CCSD(T)//ωB97X-D3(BJ) gives the gas-phase insertion reaction of SiHCl with Ta(CH3)3Cl2 giving Ta(SiHCl2)(CH3)3Cl (remark: the same calculation in ωB97M-V missed its lab check on transition metals' reaction enthalpies) a H(products) − H(reactants) at 298 K of -118.2 kJ mol⁻¹. rev-vdW-DF2 predicts that (CH3)2NNH2* dissociation to CH3N(CH2)NH2* and H* on Rh(111) with 1.9 preadsorbed methylcyclopentadienyl groups per nm² (1.57 nm² surface supercell) (remark: this method missed its lab check on clean surfaces' barriers; any barrier to entering the layer is left out) has an E_a,app (from the gas-phase reactant) of -0.55 eV. RPBE on rescaled r2SCAN geometries predicts that a free-standing [100] NW (diameter 0.92 nm) of Ru2Al3 (I4/mmm, tetragonal) (15-atom Al9Ru6 repeat unit) (remark: not checked against measurements) has an energy per atom relative to the bulk crystal at 0 K of 0.822 eV atom⁻¹ and an energy relative to bulk, normalised to the nominal surface area (T = 0 K) of 2.18 J/m². DD-r2SCAN gives the (Si_Al + Hf_Al) complex in θ-aluminum(III) oxide (most favourable atomic arrangement for each defect charge) (remark: the supercell may bias an open shell's anisotropy; not checked against measurements) a lowest principal elastic dipole moment at charge -1 and E_F = E_v (positive sign: defect expands the lattice) of 11.6 eV, a middle eigenvalue of the elastic dipole tensor, charge state -1, E_F at the valence band maximum (positive for lattice expansion) of 17.5 eV and an elastic dipole tensor, max. principal value (q = -1, E_F at VBM, > 0 for expansion) of 30.6 eV. HSE06 on r2SCAN geometries gives GaAs (F-43m) with F on 6.25% of the As sites (1.4×10²¹ cm⁻³) (periodically repeated neutral impurities of C_2v symmetry, r2SCAN lattice of the pure host, spin-orbit coupling not included) (remark: not checked against measurements; the host is distorted throughout the cell; one dopant per cell can't show mixed charge states) a number of free carriers per dopant atom in the host bands of 0.00. DD-PBE0 on HSE06 geometries predicts that Ge on Si's site next to Se on Si's site in diamond cubic Si (Fd-3m) (charge +1, spin 1/2, about C3v symmetry, nucleus: Si with 4 Si at 2.35 to 2.36 Å, 7.93 Å from the atom with the most spin, mean of 3 alike) (remark: probably depends on the cell's size) has a N↑ − N↓ in the atom's Voronoi cell of 0.009 electrons. harmonic transition-state theory on r2SCAN+rVV10//rev-vdW-DF2 gives the elementary step Ru(CH2CHCHCH2)(CO)3* → Ru(CO)3* + CH2CHCHCH2* on Ru(0001) in the presence of 1.9 preadsorbed CH2CHCHCH2 per nm² (1.59 nm² surface supercell) (remark: the same calculation in rev-vdW-DF2 missed its lab check on clean surfaces' barriers; a ligand is bound by another atom than usual; may be too fast, as any rise to the separated fragments isn't counted) a base-10 logarithm of the forward reaction rate constant in s⁻¹ at 200 °C of 2.2, a base-10 logarithm of the forward reaction rate constant in s⁻¹ at 300 °C of 4.1 and a base-10 logarithm of the forward reaction rate constant in s⁻¹ at 400 °C of 5.4. rev-vdW-DF2//r2SCAN+rVV10 predicts that BCl3 adsorbed on AlN(10-10) carrying a single OH on every top-layer Al and a single H on every top-layer N (associative (non-dissociative) adsorption at 1.08 nm⁻²) (remark: not checked against measurements; the surface is metastable, as it has a lower form; a bond of the surface opens) has an energy of adsorption, negative when adsorption is favorable of -1.46 eV. LAK on r2SCAN geometries predicts that a Ga atom (bonded to 6 O; 3.93 Å from the defect) at an O vacancy (charge +2; the missing O was bonded to 3 Ga; nearest metals Ga at 1.6 Å, Ga at 2.0 Å, Ga at 2.1 Å, In at 2.9 Å and Ga at 3.6 Å) in indium gallium oxide (amorphous, 1 In per 5 Ga) (remark: such values missed their lab check; a learned potential made the glass) has a gallium-71 quadrupolar coupling C_Q of -24.7 MHz. HSE06 ΔSCF on r2SCAN+rVV10 geometries gives a surface Hf atom (bonded to 6 O, and to F of the adsorbate; 1.3 Å below the adsorbate-free surface's top heavy atom; one of 4 alike) beside the adsorbed product of the step WF6 → WF5* + F* on pristine monoclinic HfO2(-111) (coverage = 0.76/nm2) (remark: its lab check passed, but had no case like this; the product may have lower forms; less sure for a transition metal in a compound) a Hf 4f7/2 core-level shift with respect to the substrate line of 0.19 eV. DFT (r2SCAN) predicts that an O atom (bonded to 3 Ga; 3.58 Å from the defect) at an O vacancy (charge +2; the missing O was bonded to 3 Ga; nearest metals Ga at 2.0 Å, Ga at 2.2 Å, Ga at 2.2 Å, Ga at 3.1 Å and Ga at 3.6 Å) in amorphous Ga-Zn oxide (Ga:Zn = 5:1) (remark: not checked against measurements; a learned potential made the glass; without the cell's charged background, about 0.2 eV higher per unit of positive charge; with the core hole its sign may differ) has an initial-state oxygen 1s core-electron binding energy minus its mean value in the film without defects of -0.20 eV and an initial-state O 1s core-level binding energy shift relative to the same atom in the defect-free structure of 0.07 eV. r2SCAN+rVV10 gives the reaction GeH4 → GeH3* + H* (dissociative adsorption) on bare Co(0001) surface (surface cell area 0.84 nm²) a zero-point vibrational energy (ZPVE) correction to the reaction energy of the product relative to the separated reactants of -0.05 eV. hybrid DFT (HSE06) gives the (W_Hf + Al_Hf) complex in hafnium zirconate (HfZrO4) (Pc, monoclinic) (polar orthorhombic phase, Hf and Zr in alternate (001) planes, charge -2, spin 3/2, about C1 symmetry, nucleus: O with 1 Zr at 2.11 Å, 1 W at 2.13 Å and 1 Hf at 2.14 Å, 2.13 Å from the atom with the most spin) a Fermi contact hyperfine coupling a_iso of ¹⁷O of 1.89 MHz, an A_dip(¹⁷O) (A∥ = A_iso + 2A_dip) of 1.65 MHz, a N↑ − N↓ in the atom's Voronoi cell of 0.094 electrons, a l = 0 projected spin population in the atom's PAW sphere of -0.001 electrons and a site-projected net spin of p character (PAW sphere) of 0.017 electrons. hybrid DFT (HSE06) gives a silicon dangling bond back-bonded to three O atoms with an Br atom added, near the interface of SiO2 on silicon(110) (4.3 Å deep in a-SiO2, measured from interface 2) (remark: one site in one model; shallow levels aren't counted; a lower structure may be missing) a defect charge stable across the Si bandgap of 0.00 e. r2SCAN+rVV10 predicts that a free-standing (101) film of 6 cation layers cut from tetragonal (P42/nmc) Hf0.5Zr0.5O2 (indexed on a 3.6 × 3.6 × 5.2 Å cell, Hf and Zr in alternate planes, with 2 H2O taken up on each face, doped with 1 Ge for Hf per 45 Å² cell, dopants in the second cation layer at the face with the higher vacuum level before doping) (remark: not checked against measurements; sensitive to the arrangement of H) has a mean change on doping in the bond vectors of cation layer 1, counted from the face with the higher vacuum level before doping of 0.16 angstrom, a mean change on doping in the bond vectors of cation layer 2, counted from the face with the higher vacuum level before doping of 0.23 angstrom, a mean change on doping in the bond vectors of cation layer 3, counted from the face with the higher vacuum level before doping of 0.13 angstrom, a mean change on doping in the bond vectors of cation layer 4, counted from the face with the higher vacuum level before doping of 0.05 angstrom, a mean change on doping in the bond vectors of cation layer 5, counted from the face with the higher vacuum level before doping of 0.01 angstrom and a mean change on doping in the bond vectors of cation layer 6, counted from the face with the higher vacuum level before doping of 0.01 angstrom. G0W0@ωB97X-D3(BJ)//ωB97X-D3(BJ) gives gaseous FeI2(CO) (name: carbonyldiiodoiron) (remark: not checked against measurements) a vertical ionization energy from occupied level 13 (counted from the HOMO, degenerate levels as one) of 13.9 eV, a vertical ionization energy from occupied level 14 (counted from the HOMO, degenerate levels as one) of 14.2 eV, a vertical ionization energy from occupied level 15 (counted from the HOMO, degenerate levels as one) of 16.8 eV, a vertical ionization energy from occupied level 16 (counted from the HOMO, degenerate levels as one) of 17.2 eV, a vertical ionization energy from occupied level 17 (counted from the HOMO, degenerate levels as one) of 18.2 eV and a vertical ionization energy from occupied level 18 (counted from the HOMO, degenerate levels as one) of 20.6 eV. r2SCAN with HSE06 band edges gives a Ru_i center in cubic lanthanum sesquioxide (Ia-3, cubic) (remark: a lower state may be missing; a further charge may be stable) an upper limit of the stable charge-state range of 5 e and a lowest stable defect charge state of 0.00 e. DFT-PBEsol gives the band of the symmetric C-H stretch of CH3 bonded to In (2 modes per cell) at the reacting site after the step Hf-O-H* + InMe3 → Hf-O-InMe2* + CH4 (earlier: HfCl4 binds at O-H and loses Cl as HCl, then H2O replaces the grafted group's Cl with OH, releasing HCl (three times)) on (101) surface of α-cristobalite SiO2 with 4.9 Q³ silanols/nm² (1.6 nm² supercell) (remark: the product may have lower forms) a bond length averaged over the stretching bonds of 1.101 angstrom. BEEF-vdW on rev-vdW-DF2 geometries gives an ordered monolayer of the sulfonic acid C12H26O3S (R-SO3H → RSO3* + H*, R = dodecyl, H* on a surface anion) on uncovered (110) surface of SnO2 with the rutile structure (remark: not checked against measurements; sensitive to the slab's thickness; a small difference, which magnifies errors; at one density or more, not every molecule is bonded to the surface) a reaction energy ΔE_r per molecule inserted into the monolayer (from 3.11 to 4.66 molecules/nm², negative if downhill) of -1.1 eV. r2SCAN on HSE06 geometries gives a Fe_Si center in zinc-blende SiGe (an ordered alloy, charge 0, spin 2, about C3v symmetry, nucleus: Ge with 3 Si at 2.39 to 2.40 Å and 1 Fe at 2.47 Å, 2.47 Å from the atom with the most spin) (remark: a mean over unlike nuclei or directions) a N↑ − N↓ in the atom's Voronoi cell of -0.034 electrons. rev-vdW-DF2 gives the reaction Ni(CH2CHCH2)(Cp)* → Ni(Cp)* + CH2CHCH2* on Al/Ni-terminated NiAl(110) precovered with 12.8 Al per nm² (0.94 nm² surface supercell) (remark: this method missed its lab check on clean surfaces' barriers; the barrier may be far too high, as the path may not begin at the reactant's lowest pose; the surface itself rearranges) an E_a,app (from the gas-phase reactant) of -0.38 eV. DD-PBE0 on HSE06 geometries gives the (H_i + F_O) complex in rock-salt magnesium monoxide (charge +1, spin 1/2, about C3v symmetry, nucleus: Mg with 1 H at 1.90 Å and 5 O at 1.99 to 2.16 Å, 1.9 Å from the atom with the most spin, mean of 3 alike) (remark: this charge is never the stable one; the isotropic part lacks core polarization) an isotropic part of the ²⁵Mg hyperfine tensor of 0.37 MHz and a ²⁵Mg axial hyperfine parameter b (A∥ = a + 2b) of -0.92 MHz. HSE06 ΔSCF on r2SCAN geometries predicts that a Ga atom (with a share of the trapped electrons; neighbours O at 1.88, 1.88 and 1.90 Å; nearest metal In at 2.68 Å; 1.61 Å from the defect) at an O vacancy holding one H (charge -1; as H on metal; the missing O was bonded to 1 In and 2 Ga; nearest metals Ga at 1.6 Å, In at 1.7 Å, Ga at 2.1 Å, In at 3.5 Å and In at 3.6 Å) in amorphous multicomponent oxide with In, Ga and Zn cations in a mole ratio of 4:1:1 (remark: not checked against measurements; a learned potential made the glass; it may ionize in a larger cell; metals trap two of the electrons, and in HSE06 such forms are almost never as stable as charge +1; without the cell's charged background, about 0.2 eV higher per unit of positive charge) has a core-electron binding energy shift ΔCEBE of Ga 2p from the Ga mean in the defect-free film of -0.58 eV. HSE06 ΔSCF on r2SCAN+rVV10 geometries gives a Cl atom (bonded to Hf, and to Si of the surface; one of 2 alike) of intact adsorbed HfCl4 on clean β-Si3N4(10-10) surface (coverage = 0.76/nm2) (remark: its lab check passed, but had no case like this; partly dissociated, with a bond stretched by over 18%; at best metastable, as a reacted form is lower) a Cl 2p3/2 core ionization energy (relative to the vacuum level of the surface with no adsorbate, calibrated using one experimental peak) of 206.24 eV.